Computed values

At the HISS level, an O vacancy near the interface of orthorhombic HfO2(100) on amorphous SiO2 (0.7 Å into the orthorhombic HfO2 from interface 1) (remark: one site in one model; shallow levels aren't counted; a lower state of another sort isn't counted) shows a lowest-formation-energy charge state at the VBM of orthorhombic HfO2 of 2 e and a stable charge state (EF at CBM of orthorhombic HfO2) of 0.00 e. According to TASK, H interstitial near the o-HfO2(100)/a-Al2O3 interface (depth 6.3 Å in o-HfO2 (from interface 2), 1 O neighbours at q = +1, 2 Hf neighbours at q = -1) (remark: one site in one model; shallow levels aren't counted; its depth differs with its charge) has a lowest-formation-energy charge state at the VBM of orthorhombic HfO2 of 1 e and a stable charge state (EF at CBM of orthorhombic HfO2) of -1 e.